First-principles data

r²SCAN+rVV10 predicts that monoclinic Sr2PbSnO6 (P21/c) (at 4 GPa) has an average volume per atom of 13.5 A^3/atom.